We ran r2SCAN+rVV10 on Ge$_3$MnTe$_4$ in R3m and found that its mass density is 6.21 g/cm^3, its energy above the convex hull of competing phases is 36 meV atom⁻¹ and its E$_{coh}$ per atom is 3.36 eV atom⁻¹.

When AlAuMg in Pnma is calculated with DFT-r2SCAN, the energy width of the hyperbolic regime is 0.00 eV, the C* value in CIELAB colour space is 4, the L* is 83, the a* is 4, the b* value is 2 and the minimum principal-axis plasma energy ħω_p,min is 5.39 eV.

When Ba$_2$Ge$_3$Ra$_3$ in I4cm is calculated with DFT-r2SCAN, the mass density is 6.05 g/cm^3, the energy above the convex hull of competing phases is 29 meV atom⁻¹, the E$_{coh}$ per atom is 3.05 eV atom⁻¹ and the electronic density of states at the Fermi level N(E$_F$) is 0.40 per eV per atom.

We ran DFT-r2SCAN on zincblende HPd and found that its formation energy from the elements is -0.11 eV atom⁻¹.

We ran DFT-r2SCAN on La$_3$MgSb$_2$ in P$\bar{4}$m2 and found that its mass density is 5.93 g/cm^3, its E$_{coh}$ per atom is 4.06 eV atom⁻¹ and its electronic density of states at the Fermi level N(E$_F$) is 0.652 per eV per atom.

When Bi$_2$O$_5$Rb$_2$ in P4/mmm is calculated with DFT-r2SCAN, the volume is 18.3 A^3/atom.

When As$_2$Au$_2$Hg in Cmcm is calculated with r2SCAN+rVV10, the volume is 24.1 A^3/atom.

When K$_3$Nb$_3$O$_{12}$RbSb in R$\bar{3}$m is calculated with DFT-r2SCAN, the formation energy from the elements is -2.48 eV atom⁻¹.